Computed values

r2SCAN+rVV10 run on bare Pt(111), surface Pt atom (bonded to 9 Pt, and to Hf of the adsorbate; 0.1 Å above the adsorbate-free surface's top heavy atom; one of 2 alike) beside the adsorbed product of the step Hf(NMe2)4 → Hf(NMe2)3* + NMe2*, coverage 0.94 per nm² (remark: the program warned about the relaxation's electronic state; the product may have lower forms) finished: lower end of the Pt–Pt bond-length range = 2.74 Å, longest Pt–Pt bond length = 2.86 Å, Pt–Hf(ads) bond length = 2.80 Å